Simulation summary

Within r2SCAN with semicore states, an O atom (bonded to 2 In, 1 Ga and 1 Zn at 1.85 to 2.40 Å) in a-InGaZnO4 model prepared by cooling at 270 K/ps (defect-free, quenched sample 8) (remark: such values missed their lab check; a learned potential made the glass; the sign means little, as η is near 1) is found to have a C_Q (e²qQ/h) of ¹⁷O of -3.61 MHz.